Computed values

Formula & System & Method & Remark & Segregation energy at the most stable site, relative to a substitutional site in bulk NiSi (negative = favorable segregation) [eV] \\
\hline
Cu-on-Si substitution at the coincidence heterointerface of Pnma NiSi(010) and WC-prototype TaN(0001) with Ta termination & 1 solute per 1.42 nm², 5:19 surface unit cell match, twist angle 7.4°, TaN strain 3.5% and -3% & GGA-PBEsol & not checked against measurements; an idealized interface, with no sites tried inside the TaN & -0.90 \\
Si-site Cu at the (111) twin boundary in NiSi (MnP structure type) & one segregated atom for every 1.14 nm² of boundary & RPBE & not checked against measurements & 0.05 \\
Al substituting for Ni at the coincidence interface of Pnma NiSi(010) with two sheets of graphene & interfacial area of 1.13 nm² per solute, 4:21 surface-cell matching, rotated 12.6°, strains of 2.4% and 1% applied to the graphene & rev-vdW-DF2 & not checked against measurements; an idealized interface, with no sites tried inside the graphene & -1.98 \\